Simulation summary

A surface O atom (bonded to Ge, and to Al of the adsorbate; level with the adsorbate-free surface's top heavy atom) beside the adsorbed product of the step O-H* + AlMe2(OiPr) → O-AlMe(OiPr)* + CH4 on Ge(100)-2×1 surface saturated with H–Ge–Ge–OH dimers, all oriented the same way within a row (at a coverage of 0.78/nm²) was studied in HSE06 ΔSCF on r²SCAN+rVV10 geometries (remark: its lab check passed, but had no case like this; the product may have lower forms), where its core-level O 1s binding energy (from the vacuum level of the adsorbate-free surface, calibrated to one measured line) equals 534.39 eV.
A surface Zn atom (bonded to 3 O; 1.4 Å below the adsorbate-free surface's top heavy atom) beside reacted SiH3(NiPr2) (split into C6H16NSi (on O) and H (on Zn)) on hydroxylated wurtzite ZnO(0001), with 5.6 bridging OH per nm² (coverage 0.92 per nm²) was studied in PBEsol ΔSCF on r²SCAN+rVV10 geometries (remark: its lab check passed, but had no case like this; the slab has an unscreened polarization field; the slab's own field lowers the top's lines by roughly 0.2 eV against the substrate's; its calibration, in a metal, may not carry over; other products may be lower), where its core-level Zn 2p3/2 binding energy (from the vacuum level of the adsorbate-free surface, calibrated to one measured line) equals 1024.87 eV.
The reaction Si(Me2amd)* + H(Me2amd)(g) → Si(Me2amd)2* + H* (on O) (Me2amd = N,N'-dimethylacetamidinate) at a top Si atom (originally bonded to 4 O) on amorphous SiO₂ (1.4 free OH per nm²) (surface unit cell of 1.45 nm²) was studied in r²SCAN+rVV10 (remark: not checked against measurements; a state may be metastable; another Si also takes a fifth neighbour, which the equation doesn't show; one patch of a glass that a learned potential made; the site is in a strained three-membered ring; the surface is metastable, as it has a lower form), where its reaction energy of the ligand's uptake equals -0.10 eV.
the reaction Ta((CH3)3CN)(N(CH3)2)2(NH2)* → Ta((CH3)3CN)(N(CH3)2)(NH2)* + N(CH3)2* on N-terminated ε-TaN(10-11) was studied in optB88-vdW//rev-vdW-DF2 (remark: the same calculation in rev-vdW-DF2 missed its lab check), where its activation barrier from the adsorbed reactant equals 0.42 eV.
An osmium substitutional on gallium (Os_Ga) in cubic GaP (charge 0, spin 1/2, about C3v symmetry, nucleus: Os with 4 P at 2.27 to 2.30 Å, part of the defect and with the most spin) was studied in PBEsol on HSE06 geometries, where its net spin on the atom (in its Voronoi cell) equals 0.376 electrons.
Within HISS, interstitial O in amorphous InGaZnO4 (cooled at 3 K/ps) (at a site where it rests at charge 0 as a peroxide ion, with O bonded to In at 2.19 Å, In at 2.22 Å, Zn at 2.26 Å, and O bonded to Ga at 2.10 Å, Zn at 2.11 Å) (remark: a learned potential made the glass; not checked against measurements, and a related check on crystals missed; a single hole may be bound too weakly; one site in one model) is found to have an effective correlation energy U of -0.52 eV.
Within transition-state theory with Eckart tunneling on PW6B95-D3(BJ)//ωB97X-D3(BJ), the gas-phase abstraction Ru(C2H5)Cp(CO)2 + O → Ru(C2H4)Cp(CO)2 + OH (remark: not checked against measurements) is found to have a log10 of the rate constant in cm³ molecule⁻¹ s⁻¹ (100 °C, high-pressure limit) of -11.5, a log10 of the rate constant in cm³ molecule⁻¹ s⁻¹ (200 °C, high-pressure limit) of -11.7, a log10 of the rate constant in cm³ molecule⁻¹ s⁻¹ (300 °C, high-pressure limit) of -11.7 and a log10 of the rate constant in cm³ molecule⁻¹ s⁻¹ (400 °C, high-pressure limit) of -11.8.
cation-deficient wurtzite AlN with 2.08% of cation sites vacant to compensate Hf on 6.25% of cation sites ((0001) layer under equibiaxial strain of -3%, one Al₄₄Hf₃N₄₈ special quasi-random cell, domain-wall-free polarity inversion through the h-BN-like layered structure) was studied in r2SCAN meta-GGA (remark: the same calculation in r2SCAN+rVV10 missed its lab check; real films switch at far lower fields), where its intrinsic coercive field from the path's steepest slope (forward) equals 44.8 MV/cm and its intrinsic coercive field from the path's steepest slope (backward) equals 44.8 MV/cm.
the R3m phase of InGaZnO₄ with yttrium impurities occupying 6.25% of the zinc lattice sites (7.7×10²⁰ per cm³) (host crystal with unmixed Ga and Zn layers at its undoped r2SCAN lattice constants, regularly spaced neutral dopants, without spin-orbit effects) was studied in r2SCAN meta-GGA (remark: not checked against measurements), where its shift of the valence band edge on doping (aligned at the host's cores) equals -0.079 eV, its spectral weight kept by the valence band edge equals 86 %, its share of the valence band edge on Y equals 0.3 %, its shift of the conduction band edge on doping (aligned at the host's cores) equals 0.005 eV, its spectral weight kept by the conduction band edge equals 98 % and its share of the conduction band edge on Y equals 0.7 %.
an excess oxygen atom in a-TaB₂ (mean across simulation boxes, uncorrected for zero-point motion) was studied in RPBE on rescaled r²SCAN geometries (remark: not checked against measurements; a saddle's energy may be too low, if the glass itself settled; one hop may have a higher saddle; an unconverged hop may be higher; for H in metallic glasses such barriers are mostly above the measured ones; a learned potential made the glass), where its activation energy of permeation (per atom, from triplet O2 gas) equals 0.97 eV.
the reaction Pt(MeCp)* + O* → Pt(cyclo[C(CH2)CHCHCHCH])* + OH* on Pt(111) was studied in rev-vdW-DF2 (remark: this method puts whole depositions too far uphill; an adsorbate's ring lies on the surface, and has nearly left its metal), where its reaction energy (each species adsorbed separately) equals -0.03 eV.
Within r2SCAN meta-GGA, Re_Ta substitutional defect in amorphous Cu₅₀Ta₅₀ (arithmetic mean over sites) (remark: not checked against measurements; a learned potential made the glass; only 1 site gave a value; sites were chosen for an easy hop of the host's atom) is found to have a binding energy to a neighbouring Ta vacancy (positive if they attract) of -0.56 eV and a barrier to hop into a neighbouring Ta vacancy of 1.61 eV.
Within PBEsol + Kubo-Greenwood, randomly distributed Nb_Ru substitutional defects in Ru in P6₃/mmc, #194 (c = 12.0/100 per lattice site, no phonons, direction-averaged) is found to have a residual resistivity of 34.2 μΩ cm and a residual resistivity per defect concentration of 2.9 μΩ cm per % of sites.
monoclinic (P21/c) HfO2 with La on 3.12% of the cation sites and P on 3.12% of the cation sites (stress-free, one quasi-random Hf30LaPO64 cell) was studied in r²SCAN+rVV10, where its effective coordination number of La equals 6.7, its mean bond length of La equals 2.352 Å, its effective coordination number of Hf equals 6.5, its mean bond length of Hf equals 2.119 Å, its effective coordination number of P equals 4.0 and its mean bond length of P equals 1.555 Å.
an extra Ti atom in organosilicate glass (SiCOH) with CH2 as a quarter of its bridges (charge +3, Fermi level at mid-gap, mean over cells' lowest sites) was studied in PBEsol on r²SCAN geometries (remark: not checked against measurements; the glass is a bond-switching model), where its solution energy (against bulk Ti) equals 5.97 eV and its solution energy (against a free Ti atom) equals 0.14 eV.
Sc_Si at the Si core of the 90° Shockley partial dislocation in SiC in F-43m, #216 (Burgers vector 1/6⟨112⟩, line along ⟨110⟩, glide plane (111), core structure: glide set, with the double-period reconstruction, one defect per 12.3 Å of line) was studied in HSE06 on r²SCAN geometries (remark: not checked against measurements), where its most stable charge state (at the core, Fermi level at mid-gap) equals 1 e, its most stable charge state (in the bulk, Fermi level at mid-gap) equals -1 e, its transition level above the bulk valence band (+1/0, at the core) equals 1.48 eV, its transition level above the bulk valence band (0/-1, at the core) equals 1.78 eV and its transition level above the bulk valence band (0/-1, in the bulk) equals 0.57 eV.
A Zn atom (bonded to 5 O at 2.09 to 2.27 Å) in amorphous indium zinc oxide with an atomic In:Zn ratio of 1:2 (melt-quench model no. 5, without defects) was studied in r2SCAN meta-GGA (remark: such values missed their lab check; a learned potential made the glass), where its quadrupole coupling C_Q of ⁶⁷Zn equals 19.0 MHz and its field-gradient asymmetry η equals 0.27.
BP (F-43m) at 3.12% O occupancy of the P site (1.3×10²¹ O atoms per cm³) (neutral dopant in a 3m configuration, repeated periodically, cell clamped at the dopant-free r2SCAN lattice, SO coupling ignored) was studied in LAK on r²SCAN geometries (remark: not checked against measurements), where its theoretical mean energy of the majority-spin impurity band in the gap (above the valence band edge) equals 0.76 eV, its theoretical bottom of the majority-spin impurity band in the gap (above the valence band edge) equals 0.62 eV, its theoretical top of the majority-spin impurity band in the gap (above the valence band edge) equals 0.84 eV, its filling of the majority-spin impurity band in the gap equals 100 %, its share on O of the majority-spin impurity band in the gap equals 6 % and its share on O's neighbors of the majority-spin impurity band in the gap equals 44 %.
a zero-bias junction of FE Hf₀.₅Zr₀.₅O₂(001) (Pca2_1) with N-terminated TiN(111) on both sides (8 cation planes thick, ordered alloy, rock-salt TiN strained to fit the film, abrupt single-domain model, polarization counted from cubic fluorite, with 1 O added for each outermost cation at its top interface, at the bottom electrode) was studied in LDA on r²SCAN+rVV10 geometries (remark: the same calculation in r2SCAN+rVV10 missed its lab check; an electrode reconstructed; sensitive to spin; includes any change in the interface's bonding), where its change in the electron barrier on polarization switching (pointing away from the electrode minus toward it) equals -2.07 eV.
A Zn atom (bonded to 4 O; 3.41 Å from the defect) at an O vacancy (charge 0; the missing O was bonded to 1 In and 3 Zn; nearest metals Zn at 1.6 Å, Zn at 2.1 Å, Zn at 2.3 Å, In at 2.6 Å and Zn at 3.3 Å) in amorphous indium zinc oxide with an atomic In:Zn ratio of 1:5 was studied in LAK on r²SCAN geometries (remark: such values missed their lab check; a learned potential made the glass), where its quadrupole coupling C_Q of ⁶⁷Zn equals 13.2 MHz.
Within r²SCAN on r²SCAN+rVV10 geometries, the reaction Se-Se + H2 → Se-H + H-Se of one molecule with one Se-Se bond in GeSe₂ with an amorphous structure (at one 2.31 Å bond picked for a low transition state and for a low product, with the attacked Se bonded to 1 Se and 1 Ge, and the leaving Se to 1 Se and 1 Ge at an angle of 100° to the bond) (remark: the same calculation in r2SCAN+rVV10 missed its lab check on reaction energies; a learned potential made the glass) is found to have a reaction energy (from the free gas and the empty glass, negative if favourable) of -0.23 eV.
An In atom (bonded to 5 O; to 4 O without the defect; 2.53 Å from the defect) at an O vacancy holding two H (charge +2; as one H on metal and a hydroxyl; the missing O was bonded to 3 In; nearest metals In at 1.9 Å, In at 2.3 Å, In at 2.7 Å, Zn at 3.3 Å and Zn at 3.4 Å) in amorphous In-Zn oxide (In:Zn = 1:1) was studied in LAK on r²SCAN geometries (remark: such values missed their lab check, which had only other elements; a learned potential made the glass; includes a lasting rearrangement of the glass), where its quadrupole coupling C_Q of ¹¹⁵In equals -271 MHz.
Within r²SCAN molecular dynamics, the recoil ejection of Cl from the surface of initially bare Si(100), with buckled dimers (p(2×2)), then modified (added Cl: 10.2 per nm²) (kick along the outward normal to the Cl atom, which has 1 Cl-Si bond to the surface and is outermost, 1.18 nm² cell at 0 K, one trajectory after a recoil of 3.683 eV, the departing fragment being the kicked atoms with any ligands that hung on them, less any that have broken away) is found to have a rise of the departing fragment (at 13.4 fs) of 0.58 Å, a rise of the departing fragment (at 25.2 fs) of 1.01 Å, a rise of the departing fragment (at 46.36 fs) of 1.56 Å, a rise of the departing fragment (at 81.38 fs) of 2.01 Å, a rise of the departing fragment (at 152.93 fs) of 2.52 Å and a rise of the departing fragment (at 220.49 fs) of 3.02 Å.
Dissolved Pt in WC in P-6m2 (rich limits set by the pure elements or spontaneous vacancies, ignoring other compounds) was studied in r2SCAN meta-GGA (remark: not checked against measurements), where its equilibrium activation energy of diffusion as an interstitial, from its most stable site (W-rich) equals 10.46 eV and its equilibrium activation energy of diffusion as an interstitial, from its most stable site (C-rich) equals 10.92 eV.